Calculated properties

crystal  space group  case  functional  calculated lowest direct bandgap [eV]  measured
Mg1 Rb2 Se4 Zn2(010) surface  C2/m, No. 12  8.0 Å film  DFT-r2SCAN  1.938  -
Cs2 Po5(001) surface  C2/m, No. 12  10.6 Å film  HSEsol  0.699  -
Ce1 O6 Ti2(112̄0) surface  P3̄1m, No. 162  7.6 Å film  MGGAC  1.925  bulk Ce1 O6 Ti2 (C2/m): band gap 2.7 eV
Al3 As1 Sb2(100) surface  I4̄m2, No. 119  8.5 Å film  DFT-r2SCAN  1.411  -
At6 Cs2 Po1(111) surface  Fm3̄m, No. 225  6.9 Å film  DFT-r2SCAN  1.645  -
calcium wolframate(100) surface  I4₁/amd, No. 141  7.4 Å film  DFT-r2SCAN  5.076  -
Cs1 Mg1 Te2 Tl1  C2/m, No. 12  -  optPBE-vdW  1.770  -
Br1 Cs1 O3(112̄0) surface  R3m, No. 160  6.4 Å film  r²SCAN+D4  4.911  -
Rb2NiH4  -  (100) film, about 9 Å thick (on the ordered crystal's own axes)  HSE12  3.324  -
barium metatitanate(001) surface  C2/m, No. 12  18.1 Å film  DFT-PBEsol  3.103  bulk BaTiO3 (tetragonal, P4mm): smallest direct gap 3.13 eV (single crystal, 298 K, from k^2 extrapolation, optical absorption edge)
Cs2 F4 O2 Os1(010) surface  C2/m, No. 12  6.3 Å film  HSEsol+SOC  3.135  -
Cd1 In1 P1 Se1  -  (112̄0) thin film, about 8 Å thick (on the ordered crystal's own axes), with Sb for the outermost P  DFT-HSE06  1.986  -